Within HSE06 on r2SCAN+rVV10 geometries, an unsupported (112) nanosheet comprising 8 cationic layers of t-HfO2 (P42/nmc) (O exchanged for NH on both surfaces at 3 per 36 Å² each, indexed to lattice parameters 3.6, 3.6 and 5.2 Å) (remark: not checked against measurements) is found to have a surface energy (mean of both faces, relative to the crystal and free NH3 and H2O at 0 K) of 2.65 J/m², an energy relative to the bulk monoclinic (P21/c) phase and free NH3 and H2O at 0 K of 905.1 meV per cation, an energy of the crystal that it was cut from relative to the bulk monoclinic (P21/c) phase of 154.7 meV per cation and an energy change from the bare film (per O replaced by NH, taking up NH3 and giving off H2O, negative if favorable) of 0.725 eV. Within ωB97X-D3(BJ), the gas-phase reaction MoOCl4 + Si(OH)(CH3)(OSiH3)2 → MoO(OSi(CH3)(OSiH3)2)Cl3 + HCl (second reactant: a molecular model of a silanol beside a methyl; surface modeled: a low-k organosilicate) (remark: the new group bends back onto the metal, which a surface may not allow) is found to have a Mo-O distance (new bond in the first product) of 1.84 Å, a Mo-O Mayer bond order (new bond in the first product) of 1.06 and a Hirshfeld charge on the Mo in the first product of 0.87 e. Within rev-vdW-DF2, Mg substituting for one Si atom at a depth of 4.5 Å in Si-terminated IrSi(011) (c > a > b cell setting) (remark: a whole plane shifted sideways, so it may depend on the slab's size) is found to have a height of Mg above the clean surface's top atoms of -4.50 Å, a displacement of Mg from the lattice site of 0.46 Å, a distance from Mg to the nearest Ir of 2.55 Å, a distance from Mg to the nearest Si of 2.82 Å, a Bader charge of Mg of 1.50 e and a largest displacement of a host atom of 0.58 Å. the aqueous cleavage of the Si-N bond of SiH3-NHSiH3 (a cluster model of hydrogen-rich nitride or polysilazane) by F⁻ (3 additional explicit water molecules, 1 M etchant, associative mechanism) was studied in ωB97M-V/C-PCM//B3LYP-D4 (remark: this method missed its lab check; rough, as its top isn't a saddle; ωB97M-V's Si-N barriers are far below those from measured etch rates), where its Gibbs energy barrier at 25 °C (largest rise from the reactants or any minimum reached first) equals 77.0 kJ/mol and its log10 of the Eyring rate per bond in s⁻¹ (25 °C, 1 mol/L of etchant) equals -0.7.